| Formula | Space group | Functional | Energy of formation [eV/atom] |
|---|---|---|---|
| Li2CuGaP2 | P-4m2, #115 | r2SCAN+rVV10 | -0.54 |